First-principles data

| Compound | System | Theory | Remark | Result |
|---|---|---|---|---|
| Ge:B (Fd-3m, [B] = 6.8×10²⁰ cm⁻³, 1.56% of Ge sites) | periodic array of neutral dopants, at the undoped r2SCAN lattice, no spin-orbit coupling, conduction band edge taken at L | LAK on r²SCAN geometries | not checked against measurements | change in energy on doping of the lowest level arising from the conduction band edge splitting 0.018 eV; unfolded spectral weight of the lowest component of the split conduction band minimum 89 %; shift of the second-lowest split CBM level upon doping 0.076 eV; CB-edge spectral weight in the 2nd-lowest split level 9 % |
| heavily doped SiGe (F-43m) with 3.12% substitution of Si by Tl ([Tl] = 7.3×10²⁰ cm⁻³) | ordered alloy, periodic array of neutral dopants, at the undoped r2SCAN lattice, no spin-orbit coupling | LAK on r²SCAN geometries | not checked against measurements | change in energy on doping of the lowest level arising from the conduction band edge splitting 0.040 eV; unfolded spectral weight of the lowest component of the split conduction band minimum 89 %; shift of the second-lowest split CBM level upon doping 0.169 eV; CB-edge spectral weight in the 2nd-lowest split level 8 % |
| Ge:Sn (Fd-3m, [Sn] = 6.8×10²⁰ cm⁻³, 1.56% of Ge sites) | periodic array of neutral dopants, at the undoped r2SCAN lattice, no spin-orbit coupling, conduction band edge taken at L | LAK on r²SCAN geometries | not checked against measurements | change in energy on doping of the lowest level arising from the conduction band edge splitting -0.004 eV; unfolded spectral weight of the lowest component of the split conduction band minimum 85 %; shift of the second-lowest split CBM level upon doping 0.157 eV; CB-edge spectral weight in the 2nd-lowest split level 13 % |
| 4H-SiC (P63mc) doped with antimony to 3.0×10²¹ cm⁻³ (6.25% of the carbon sites) | periodic array of neutral dopants, site beside 4 Si (hexagonal), at the undoped r2SCAN lattice, site symmetry 3m, no spin-orbit coupling | HSE06 on r²SCAN geometries | not checked against measurements; another form is close in energy, and other methods may prefer it; the conduction band edge is ill-defined | doping-induced shift of the lowest sublevel of the split conduction band edge (majority spin) -0.348 eV; spectral weight of the lowest level arising from conduction-band-edge splitting in the majority-spin channel 15 %; 2nd-lowest majority-spin CBM sublevel shift (doped minus undoped) 0.062 eV; spectral weight of the second-lowest level into which the conduction band edge splits (majority spin) 34 %; shift on doping of the third-lowest level into which the conduction band edge splits (majority spin) 0.254 eV; spectral weight of the third-lowest level into which the conduction band edge splits (majority spin) 28 % |
| heavily doped InAs (F-43m) with 3.7% substitution of As by O ([O] = 6.6×10²⁰ cm⁻³) | periodic array of neutral dopants, at the undoped r2SCAN+rVV10 lattice, no spin-orbit coupling | HSE06 on r²SCAN geometries | not checked against measurements; its carriers are neither clearly free nor bound; the conduction band edge is ill-defined | change in energy on doping of the lowest level arising from the conduction band edge splitting -0.844 eV; unfolded spectral weight of the lowest component of the split conduction band minimum 53 %; shift of the second-lowest split CBM level upon doping 0.598 eV; CB-edge spectral weight in the 2nd-lowest split level 42 % |
| diamond (Fd-3m) with N_C defects at a concentration of 1.4×10²¹ cm⁻³ (site fraction 0.781%) | periodic array of neutral dopants, at the undoped r2SCAN lattice, site symmetry 3m, no spin-orbit coupling | HSE06 on r²SCAN geometries | not checked against measurements | minority-spin energy shift of the lowest split CBM component (doped minus undoped) -0.372 eV; minority-spin spectral weight of the lowest CBM sublevel 27 %; doping-induced shift of the second-lowest level of the split conduction band edge (minority spin) -0.045 eV; 2nd-lowest E_c sublevel spectral weight (minority spin) 50 %; shift on doping of the third-lowest level into which the conduction band edge splits (minority spin) 0.391 eV; spectral weight of the third-lowest level into which the conduction band edge splits (minority spin) 21 % |
| β-Ga₂O₃:Sb (C2/m) with [Sb] = 1.6×10²¹ cm⁻³ (4.17% of the Ga sites) | periodic array of neutral dopants, site beside 6 O, at the undoped r2SCAN lattice, site symmetry m, no spin-orbit coupling | HSE06 on r²SCAN geometries | not checked against measurements; another form is close in energy, and other methods may prefer it; the conduction band edge is ill-defined | change in energy on doping of the lowest level arising from the conduction band edge splitting -1.761 eV; unfolded spectral weight of the lowest component of the split conduction band minimum 35 %; shift of the second-lowest split CBM level upon doping 0.531 eV; CB-edge spectral weight in the 2nd-lowest split level 64 % |
| 3C-SiC (space group F-43m) doped with 3.0×10²¹ cm⁻³ Ge occupying 6.25% of the C sites | periodic array of neutral dopants, at the undoped r2SCAN lattice, no spin-orbit coupling | TASK on r²SCAN geometries | not checked against measurements; the conduction band edge is ill-defined | change in energy on doping of the lowest level arising from the conduction band edge splitting -0.494 eV; unfolded spectral weight of the lowest component of the split conduction band minimum 31 %; shift of the second-lowest split CBM level upon doping 0.139 eV; CB-edge spectral weight in the 2nd-lowest split level 65 % |
| GaAs (F-43m) at 6.25% N occupancy of the As site (1.4×10²¹ N atoms per cm³) | periodic array of neutral dopants, at the undoped r2SCAN lattice, no spin-orbit coupling | LAK on r²SCAN geometries | not checked against measurements | change in energy on doping of the lowest level arising from the conduction band edge splitting -0.816 eV; unfolded spectral weight of the lowest component of the split conduction band minimum 69 %; shift of the second-lowest split CBM level upon doping 0.823 eV; CB-edge spectral weight in the 2nd-lowest split level 12 %; shift of the third-lowest component of the split CBM relative to the undoped CBM 1.369 eV; spectral weight of the third-lowest level into which the conduction band edge splits 14 % |
| N-doped 2H-WS₂ (P63/mmc) with 2.08% of S sites substituted (7.7×10²⁰ cm⁻³) | bulk layered crystal, periodic array of neutral dopants, at the undoped r2SCAN+rVV10 lattice, no spin-orbit coupling | r²SCAN on r²SCAN+rVV10 geometries | not checked against measurements | change in energy on doping of the lowest level arising from the conduction band edge splitting 0.023 eV; unfolded spectral weight of the lowest component of the split conduction band minimum 52 %; shift of the second-lowest split CBM level upon doping 0.075 eV; CB-edge spectral weight in the 2nd-lowest split level 28 %; shift of the third-lowest component of the split CBM relative to the undoped CBM 0.198 eV; spectral weight of the third-lowest level into which the conduction band edge splits 14 % |
| 4H-SiC (P63mc) doped with antimony to 1.3×10²¹ cm⁻³ (2.78% of the carbon sites) | periodic array of neutral dopants, site beside 4 Si (hexagonal), at the undoped r2SCAN lattice, site symmetry 3m, no spin-orbit coupling | DFT-r2SCAN | not checked against measurements; another form is close in energy, and other methods may prefer it | change in energy on doping of the lowest level arising from the conduction band edge splitting -0.225 eV; unfolded spectral weight of the lowest component of the split conduction band minimum 75 %; shift of the second-lowest split CBM level upon doping 0.009 eV; CB-edge spectral weight in the 2nd-lowest split level 17 % |
| heavily phosphorus-doped 3C-SiC (F-43m) with 1.56% carbon-site substitution (7.6×10²⁰ cm⁻³) | periodic array of neutral dopants, at the undoped r2SCAN lattice, no spin-orbit coupling | HSE06 on r²SCAN geometries | not checked against measurements | change in energy on doping of the lowest level arising from the conduction band edge splitting -0.214 eV; unfolded spectral weight of the lowest component of the split conduction band minimum 33 %; shift of the second-lowest split CBM level upon doping -0.030 eV; CB-edge spectral weight in the 2nd-lowest split level 67 % |
| Fd-3m Ge with [N_Ge] = 1.4×10²¹ cm⁻³ (3.12% of lattice sites) | periodic array of neutral dopants, at the undoped r2SCAN lattice, no spin-orbit coupling, conduction band edge taken at L | DFT-r2SCAN | not checked against measurements; the conduction band edge is ill-defined | change in energy on doping of the lowest level arising from the conduction band edge splitting -0.973 eV; unfolded spectral weight of the lowest component of the split conduction band minimum 17 %; shift of the second-lowest split CBM level upon doping -0.096 eV; CB-edge spectral weight in the 2nd-lowest split level 67 % |
| β-Ga2O3 (C2/m) with Ta on 8.33% of the Ga sites (3.2×10²¹ cm⁻³) | periodic array of neutral dopants, site beside 6 O, at the undoped r2SCAN lattice, no spin-orbit coupling | HSE06 on r²SCAN geometries | not checked against measurements; dopant states pin the Fermi level, so the carrier count is an estimate | doping-induced shift of the lowest sublevel of the split conduction band edge (majority spin) -0.514 eV; spectral weight of the lowest level arising from conduction-band-edge splitting in the majority-spin channel 28 %; 2nd-lowest majority-spin CBM sublevel shift (doped minus undoped) 0.038 eV; spectral weight of the second-lowest level into which the conduction band edge splits (majority spin) 68 % |
| InAs (F-43m) with Ge on 3.12% of the In sites (5.6×10²⁰ cm⁻³) | periodic array of neutral dopants, at the undoped r2SCAN+rVV10 lattice, no spin-orbit coupling | HSE06 on r²SCAN geometries | not checked against measurements | change in energy on doping of the lowest level arising from the conduction band edge splitting -0.198 eV; unfolded spectral weight of the lowest component of the split conduction band minimum 89 %; shift of the second-lowest split CBM level upon doping 0.795 eV; CB-edge spectral weight in the 2nd-lowest split level 8 % |
| SiGe (F-43m) at 6.25% N occupancy of the Si site (1.5×10²¹ N atoms per cm³) | ordered alloy, periodic array of neutral dopants, at the undoped r2SCAN lattice, no spin-orbit coupling | HSE06 on r²SCAN geometries | not checked against measurements; its carriers are neither clearly free nor bound; the conduction band edge is ill-defined | minority-spin energy shift of the lowest split CBM component (doped minus undoped) -0.339 eV; minority-spin spectral weight of the lowest CBM sublevel 28 %; doping-induced shift of the second-lowest level of the split conduction band edge (minority spin) 0.178 eV; 2nd-lowest E_c sublevel spectral weight (minority spin) 68 % |
| GaAs (F-43m) with Ge on 6.25% of the Ga sites (1.4×10²¹ cm⁻³) | periodic array of neutral dopants, at the undoped r2SCAN lattice, no spin-orbit coupling | LAK on r²SCAN geometries | not checked against measurements | change in energy on doping of the lowest level arising from the conduction band edge splitting -0.300 eV; unfolded spectral weight of the lowest component of the split conduction band minimum 82 %; shift of the second-lowest split CBM level upon doping 0.451 eV; CB-edge spectral weight in the 2nd-lowest split level 16 % |
| 3C-SiC (F-43m) with Bi on 1.56% of the C sites (7.6×10²⁰ cm⁻³) | periodic array of neutral dopants, at the undoped r2SCAN lattice, no spin-orbit coupling | TASK on r²SCAN geometries | not checked against measurements | change in energy on doping of the lowest level arising from the conduction band edge splitting -0.452 eV; unfolded spectral weight of the lowest component of the split conduction band minimum 31 %; shift of the second-lowest split CBM level upon doping 0.056 eV; CB-edge spectral weight in the 2nd-lowest split level 65 % |
| germanium-doped 4H-SiC (P6_3mc) with [Ge_C] = 7.6×10²⁰ cm⁻³ (1.56% of that sublattice) | periodic array of neutral dopants, site beside 4 Si (quasi-cubic), at the undoped r2SCAN lattice, site symmetry 3m, no spin-orbit coupling | HSE06 on r²SCAN geometries | not checked against measurements; another form is close in energy, and other methods may prefer it | change in energy on doping of the lowest level arising from the conduction band edge splitting -0.024 eV; unfolded spectral weight of the lowest component of the split conduction band minimum 79 %; shift of the second-lowest split CBM level upon doping 0.074 eV; CB-edge spectral weight in the 2nd-lowest split level 11 %; shift of the third-lowest component of the split CBM relative to the undoped CBM 0.186 eV; spectral weight of the third-lowest level into which the conduction band edge splits 8 % |
| InP (F-43m) with C on 3.7% of the In sites (7.3×10²⁰ cm⁻³) | periodic array of neutral dopants, at the undoped r2SCAN+rVV10 lattice, site symmetry 3m, no spin-orbit coupling | LAK on r²SCAN geometries | not checked against measurements; another form is close in energy, and other methods may prefer it; the conduction band edge is ill-defined | minority-spin energy shift of the lowest split CBM component (doped minus undoped) -0.573 eV; minority-spin spectral weight of the lowest CBM sublevel 26 %; doping-induced shift of the second-lowest level of the split conduction band edge (minority spin) -0.174 eV; 2nd-lowest E_c sublevel spectral weight (minority spin) 19 %; shift on doping of the third-lowest level into which the conduction band edge splits (minority spin) 0.335 eV; spectral weight of the third-lowest level into which the conduction band edge splits (minority spin) 48 % |
| heavily doped GaAs (F-43m) with 1.56% substitution of Ga by C ([C] = 3.4×10²⁰ cm⁻³) | periodic array of neutral dopants, at the undoped r2SCAN lattice, no spin-orbit coupling | TASK on r²SCAN geometries | not checked against measurements; the conduction band edge is ill-defined | change in energy on doping of the lowest level arising from the conduction band edge splitting -0.832 eV; unfolded spectral weight of the lowest component of the split conduction band minimum 20 %; shift of the second-lowest split CBM level upon doping 0.101 eV; CB-edge spectral weight in the 2nd-lowest split level 74 % |
| 3C-SiC (space group F-43m) doped with 3.0×10²¹ cm⁻³ Ga occupying 6.25% of the C sites | periodic array of neutral dopants, at the undoped r2SCAN lattice, no spin-orbit coupling | HSE06 on r²SCAN geometries | not checked against measurements; its carriers are neither clearly free nor bound | change in energy on doping of the lowest level arising from the conduction band edge splitting -0.293 eV; unfolded spectral weight of the lowest component of the split conduction band minimum 30 %; shift of the second-lowest split CBM level upon doping 0.227 eV; CB-edge spectral weight in the 2nd-lowest split level 65 % |
| Br-doped 2H-MoS₂ (P63/mmc, 6.25% of S sites substituted, 2.3×10²¹ cm⁻³) | bulk layered crystal, periodic array of neutral dopants, at the undoped r2SCAN+rVV10 lattice, no spin-orbit coupling | LAK on r²SCAN+rVV10 geometries | not checked against measurements; its carriers are neither clearly free nor bound; the conduction band edge is ill-defined | doping-induced shift of the lowest sublevel of the split conduction band edge (majority spin) -0.668 eV; spectral weight of the lowest level arising from conduction-band-edge splitting in the majority-spin channel 17 %; 2nd-lowest majority-spin CBM sublevel shift (doped minus undoped) -0.206 eV; spectral weight of the second-lowest level into which the conduction band edge splits (majority spin) 54 %; shift on doping of the third-lowest level into which the conduction band edge splits (majority spin) 0.106 eV; spectral weight of the third-lowest level into which the conduction band edge splits (majority spin) 13 % |
| 4H-SiC (P63mc) doped with boron to 1.3×10²¹ cm⁻³ (2.78% of the carbon sites) | periodic array of neutral dopants, site beside 4 Si (quasi-cubic), at the undoped r2SCAN lattice, site symmetry 3m, no spin-orbit coupling | LAK on r²SCAN geometries | not checked against measurements; another form is close in energy, and other methods may prefer it; its carriers are neither clearly free nor bound | minority-spin energy shift of the lowest split CBM component (doped minus undoped) 0.064 eV; minority-spin spectral weight of the lowest CBM sublevel 86 %; doping-induced shift of the second-lowest level of the split conduction band edge (minority spin) 0.215 eV; 2nd-lowest E_c sublevel spectral weight (minority spin) 12 % |
| heavily doped GaAs (F-43m) with 3.7% substitution of Ga by Si ([Si] = 8.1×10²⁰ cm⁻³) | periodic array of neutral dopants, at the undoped r2SCAN lattice, no spin-orbit coupling | LAK on r²SCAN geometries | not checked against measurements | change in energy on doping of the lowest level arising from the conduction band edge splitting -0.185 eV; unfolded spectral weight of the lowest component of the split conduction band minimum 73 %; shift of the second-lowest split CBM level upon doping 0.209 eV; CB-edge spectral weight in the 2nd-lowest split level 26 % |
| 4H-SiC (P63mc) with As on 1.56% of the C sites (7.6×10²⁰ cm⁻³) | periodic array of neutral dopants, site beside 4 Si (hexagonal), at the undoped r2SCAN lattice, site symmetry 3m, no spin-orbit coupling | DFT-r2SCAN | not checked against measurements; another form is close in energy, and other methods may prefer it | change in energy on doping of the lowest level arising from the conduction band edge splitting -0.257 eV; unfolded spectral weight of the lowest component of the split conduction band minimum 27 %; shift of the second-lowest split CBM level upon doping -0.003 eV; CB-edge spectral weight in the 2nd-lowest split level 72 % |
| SiGe (F-43m) at 6.25% Bi occupancy of the Si site (1.5×10²¹ Bi atoms per cm³) | ordered alloy, periodic array of neutral dopants, at the undoped r2SCAN lattice, no spin-orbit coupling | LAK on r²SCAN geometries | not checked against measurements | change in energy on doping of the lowest level arising from the conduction band edge splitting -0.151 eV; unfolded spectral weight of the lowest component of the split conduction band minimum 83 %; shift of the second-lowest split CBM level upon doping 0.310 eV; CB-edge spectral weight in the 2nd-lowest split level 13 % |
| 3C-SiC (F-43m) with N on 3.12% of the C sites (1.5×10²¹ cm⁻³) | periodic array of neutral dopants, at the undoped r2SCAN lattice, no spin-orbit coupling | TASK on r²SCAN geometries | not checked against measurements | change in energy on doping of the lowest level arising from the conduction band edge splitting -0.216 eV; unfolded spectral weight of the lowest component of the split conduction band minimum 33 %; shift of the second-lowest split CBM level upon doping -0.035 eV; CB-edge spectral weight in the 2nd-lowest split level 67 % |
| Cl-doped 2H-WS₂ (P63/mmc) with 1% of S sites substituted (3.7×10²⁰ cm⁻³) | bulk layered crystal, periodic array of neutral dopants, at the undoped r2SCAN+rVV10 lattice, no spin-orbit coupling | LAK on r²SCAN+rVV10 geometries | not checked against measurements; its carriers are neither clearly free nor bound; the conduction band edge is ill-defined | doping-induced shift of the lowest sublevel of the split conduction band edge (majority spin) -0.120 eV; spectral weight of the lowest level arising from conduction-band-edge splitting in the majority-spin channel 54 %; 2nd-lowest majority-spin CBM sublevel shift (doped minus undoped) 0.037 eV; spectral weight of the second-lowest level into which the conduction band edge splits (majority spin) 38 % |
| 4H-SiC (P63mc) with B on 2.08% of the Si sites (1.0×10²¹ cm⁻³) | periodic array of neutral dopants, site beside 4 C (hexagonal), at the undoped r2SCAN lattice, site symmetry 3m, no spin-orbit coupling | DFT-r2SCAN | not checked against measurements; another form is close in energy, and other methods may prefer it | change in energy on doping of the lowest level arising from the conduction band edge splitting 0.073 eV; unfolded spectral weight of the lowest component of the split conduction band minimum 92 %; shift of the second-lowest split CBM level upon doping 0.249 eV; CB-edge spectral weight in the 2nd-lowest split level 8 % |
| 4H-SiC (P63mc) doped with nitrogen to 1.0×10²¹ cm⁻³ (2.08% of the carbon sites) | periodic array of neutral dopants, site beside 4 Si (quasi-cubic), at the undoped r2SCAN lattice, site symmetry 3m, no spin-orbit coupling | DFT-r2SCAN | not checked against measurements; another form is close in energy, and other methods may prefer it | change in energy on doping of the lowest level arising from the conduction band edge splitting -0.288 eV; unfolded spectral weight of the lowest component of the split conduction band minimum 29 %; shift of the second-lowest split CBM level upon doping -0.009 eV; CB-edge spectral weight in the 2nd-lowest split level 66 % |
| InP (F-43m) with O on 3.12% of the P sites (6.1×10²⁰ cm⁻³) | periodic array of neutral dopants, at the undoped r2SCAN+rVV10 lattice, no spin-orbit coupling | LAK on r²SCAN geometries | not checked against measurements; its carriers are neither clearly free nor bound; the conduction band edge is ill-defined | change in energy on doping of the lowest level arising from the conduction band edge splitting -0.858 eV; unfolded spectral weight of the lowest component of the split conduction band minimum 42 %; shift of the second-lowest split CBM level upon doping 0.334 eV; CB-edge spectral weight in the 2nd-lowest split level 50 % |